Calculated properties

Crystal, Space group, Method, Result
Co1 Ir1 Sc8, P-1, HSE06, heat of formation -0.29 eV/atom
Cs1 H4 P2 Rb1, Pm, r²SCAN, total (electronic + ionic) dielectric constant 6.5
PdCu, R-3m, PBEsol, ρ_0λ within the basal plane 6.896 10⁻¹⁶ Ω m²; product of resistivity and electron mean free path along the c direction 11.77 10⁻¹⁶ Ω m²
Hf1 Pd10 Ta1, C2/m, TM, atomic volume 15.2 Å^3/atom